First-principles data

B2 AlFe (biaxially strained by +1% in the (110) plane) was studied in MEAM (force field), where its energy relative to the unstrained cell equals 1.694 meV/atom and its mean in-plane stress, positive in tension equals 2.131 GPa.
Within PBE, HfW3Mo2N6 (P-3m1) (at 8 GPa) is found to have a density of states within about 0.4 eV of the Fermi level of 0.381 states/eV per atom.
Within MACE-MPA-0 (machine-learned potential), NbTaNa2O6 (Fm-3m) (+2% [110] uniaxial strain) is found to have a volume of 12.9 Å³ per atom.
Within GW (G₀W₀@PBE), NbTaO5 (Pm) (under 12 GPa pressure) is found to have a calculated band gap of 4.01 eV.
TiVC2 (R-3m) was studied in PBEsol, where its volume equals 9.3 Å³ per atom.
PtSSe (P-6m2) was studied in optB88-vdW, where its volume equals 20.2 Å³ per atom.
Within GW (G₀W₀@PBE), Si2N2O (Cmc21) is found to have a calculated smallest direct gap of 6.976 eV.
Within r2SCAN, NiPtFeMn (Pmm2) is found to have a calculated band gap of 0.00 eV.